At the RPBE//rev-vdW-DF2 level, Mo(110): NCCN* → 2 CN* (remark: not checked against measurements) shows a reaction energy with each species adsorbed separately of -1.10 eV. At the rev-vdW-DF2 level, the reaction H2* → 2 H* on Ru(0001) precovered with 1.3 dmpd per nm² (1.59 nm² cell, dmpd: 2,4-dimethylpentadienyl) (remark: not checked against measurements) shows a reaction energy with each species adsorbed separately of -0.59 eV. According to optB88-vdW//r²SCAN+rVV10, the reaction O-[C3H9Si]* + Ru(acac)3 → O-Ru(acac)2* + [C3H9Si]acac (Ru(acac)3 = tris(acetylacetonato)ruthenium) at a full inhibitor layer of (dimethylamino)trimethylsilane (bound by SiMe3(NMe2) + H* → SiC3H9* + C2H7N; 0.7 per nm²) on methyl-functionalized amorphous SiO2 (model of SiOCH) with 2.8 Si-CH3/nm² and 1.4 OH/nm² (1.45 nm² supercell) (remark: not checked against measurements; one patch of a glass that a learned potential made; the slab may have a lower form) has a ΔEr for forming the adsorbed products from the non-interacting reactants of 0.64 eV and a reaction energy to the fully separated products, referenced to the separated reactants of 1.89 eV.